First-principles data

[LAK on r2SCAN geometries] a-InGaZnO₄ obtained at a quenching rate of 3 K ps⁻¹, Ga atom (bonded to 5 O; 3.94 Å from the defect) at an O vacancy (charge 0; the missing O was bonded to 1 In, 1 Ga and 2 Zn; nearest metals Ga at 1.6 Å, Zn at 1.9 Å, Zn at 2.5 Å, In at 2.5 Å and Ga at 3.5 Å) (remark: such values missed their lab check; a learned potential made the glass): C_Q(⁷¹Ga) = 18.7 MHz